DFT results

Q: What does ωB97X-D3(BJ) give for the activated complex in the gas-phase addition reaction between WO2Cl2 and HCl that gives WO(OH)Cl3 (singlet-state reaction)?
A: The magnitude of the imaginary wavenumber is 1190 1/cm and the q_Hirshfeld (first reactant fragment) is 0.10 e.

Task: estimate the ωB97X-D3(BJ) result for the TS for the gas-phase reaction of SiCl3(CH2CH2CH3) with HOSiH2OSiH2OH to give SiCl2(CH2CH2CH3)(OSiH2OSiH2OH) and HCl (singlet path; path: proton relay through the neighboring OH; second reactant: a molecular model of a pair of neighbouring silanols; surface modeled: silica).
Answer: magnitude of the imaginary wavenumber 393 1/cm, additional inter-reactant Cl–Si bond distance 2.96 Å, Mayer bond order of the additional Cl–Si bond between the two reactants 0.16 and q_Hirshfeld (first reactant fragment) -0.26 e